Calculated properties

α-cristobalite SiO<sub>2</sub>(101) slab with 4.9 single Si–OH groups per square nanometer of surface, reaction O-Si(SiCl3)(OH)2* + H2O → O-Si(OH)3* + SiHCl3 (co-reactant's ligand exchange; following O-H* + Si2Cl6 → O-Si(SiCl3)Cl2* + HCl and then O-Si(SiCl3)Cl2* + H2O → O-Si(SiCl3)Cl(OH)* + HCl and then O-Si(SiCl3)Cl(OH)* + H2O → O-Si(SiCl3)(OH)2* + HCl; the grafted Si is bonded to one O of the surface; SiCl3 = trichlorosilyl), 1.63 nm² cell
functional: transition-state theory on rev-vdW-DF2//r2SCAN+rVV10
remark: r2SCAN+rVV10 missed its lab check on barriers; a higher saddle may lie on the way
log10(r/s⁻¹) per free site from the gas at 1 Torr and 100 °C: -3.8
log10(r/s⁻¹) per free site from the gas at 1 Torr and 200 °C: -2.8
log10(r/s⁻¹) per free site from the gas at 1 Torr and 300 °C: -2.1
log10(r/s⁻¹) per free site from the gas at 1 Torr and 400 °C: -1.6
lg(k/s⁻¹) for passage over the barrier from the adsorbed state at 100 °C: -2.6
lg(k/s⁻¹) for passage over the barrier from the adsorbed state at 200 °C: 0.3